Computed values

Compound; Symmetry; Method; Remark; ΔE_mix vs. I4/m TaCo4 and I4/m WCo4 [meV/atom]
Ta2WCo12; I4/m; r2SCAN; doubtful: it includes the strain energy of another functional's geometry; -2.423